Calculated properties

Calculations on interstitial O near the Si(111)/SiO$_{2}$ interface (0.6 Å deep in the Si from interface 1, bonds to 2 Si at charge 0 vs. 2 Si at charge -2) with TASK (remark: one site in one model; its rebonding leaves an atom further out short of a bond; its depth differs with its charge; the same calculation in HSE06 missed its lab check) yield an effective correlation energy U (charge -1) of -2.63 eV.

Calculations on interstitial O in amorphous In-Ga-Zn-O with an In:Ga:Zn atomic ratio of 5:1:3 (site hosting a peroxide anion at net defect charge 0, cation–O distances 2.03 Å (Zn), 2.18 and 2.65 Å (both In) for one atom, 2.10 and 2.16 Å (both In) for the other) with HISS (remark: a learned potential made the glass; not checked against measurements, and a related check on crystals missed; a single hole may be bound too weakly; one site in one model) yield an effective correlation energy U of -0.44 eV.